First-principles data

Within r2SCAN+U (on a learned potential's structures, which DFT didn't relax again where its forces were small, with any size correction from that potential's own relaxations), Ca1 Cr2 Mn1 O6 [Amm2] (ion: Ca, by: vacancy, directions: 1) is found to have an Em(V_Ca) of 0.76 eV.
Within r2SCAN, Ir1 Si5 Sr2 [Amm2] is found to have an average volume per atom of 19.9 Å^3/atom.
Cl1 Hf3 N3 Se1 [R3m] was studied in r2SCAN+rVV10, where its energy cost of exfoliation per unit area (ΔE_exf) equals 16.4 meV/Å^2.
F6 Nb1 Tl1 [R-3] (nonmagnetic calculation) was studied in r2SCAN+U, where its formation energy from the elements equals -3.09 eV/atom.
Within r2SCAN, Al1 Ga2 Li3 O6 [C2/m] is found to have an average volume per atom of 8.5 Å^3/atom.
Au2 Gd1 [Imma] was studied in r2SCAN, where its rigidity modulus equals 17 GPa and its Young's modulus equals 47 GPa.
CuPt3O6 [Cmmm] was studied in r2SCAN+rVV10, where its average volume per atom equals 11.1 Å^3/atom.
rhombohedral chromic sulfide was studied in r2SCAN, where its net magnetic moment μ equals 0.00 μB/atom.
Within PBE, ZrCl4 [P2/c] is found to have a D_calc of 2.16 g/cm^3 and a cohesive energy of 4.25 eV/atom. As measured, ZrCl4 (phase not stated) has a density of 2.8 g/cm³ (monoclinic).
Within r2SCAN+U, with Eu²⁺ and U = 5 eV, Eu3 I8 Sn1 [P-3m1] is found to have a r2SCAN+U energy of the lowest unoccupied 4f state of 10.1 eV and a r2SCAN+U energy of the highest occupied 4f state of -0.4 eV.
Mo2 Rb5 S10 Sc3 [C2/m] was studied in r2SCAN, where its D_calc equals 3.76 g/cm^3, its E_hull (compound itself excluded from the hull) equals 57 meV/atom and its cohesive energy equals 4.41 eV/atom.
Within r2SCAN+U, Ge1 Hg2 O4 [I4_1/a] is found to have a net magnetic moment μ of 0.00 μB/atom.